## corundum V2O3 (space group R-3c)
HSE06 results
largest local magnetic moment (spin contribution): 1.517 μ_B
experiment: ordered moment = 1.2 μB (for V)